DFT results

amorphous Si3N4 with 4.3 NH2 and 4.3 NH per nm², surface N atom (bonded to 2 H and Si, and to Cl of the adsorbate; donating an H bond to N; 0.8 Å below the adsorbate-free surface's top heavy atom) beside intact adsorbed ClF3, coverage 0.86 per nm²; HSE06 ΔSCF on r²SCAN+rVV10 geometries (remark: its lab check passed, but had no case like this; one small patch, and a learned potential made the glass; the surface is metastable, as it has a lower form; at best metastable, as a reacted form is lower); N 1s XPS peak position on a binding-energy scale zeroed at the adsorbate-free surface's vacuum level and calibrated with one measured line 403.57 eV; N 1s CLS relative to the substrate component 2.50 eV
OH-terminated α-cristobalite SiO2(101) bearing 4.9 single Si–OH groups per square nanometer, N atom (in C2H8NSi; bonded to H, C and Si; accepting an H bond from O, donating an H bond to O) of the adsorbed product of the step O-SiH2(NEt2)* → O-SiH2(NHEt)* + CH2=CH2 (earlier: SiH2(NEt2)2 binds at O-H and loses NEt2 as HNEt2), coverage 0.61 per nm²; HSE06 ΔSCF on r²SCAN+rVV10 geometries (remark: its lab check passed, but had no case like this; the product may have lower forms); N 1s XPS peak position on a binding-energy scale zeroed at the adsorbate-free surface's vacuum level and calibrated with one measured line 404.40 eV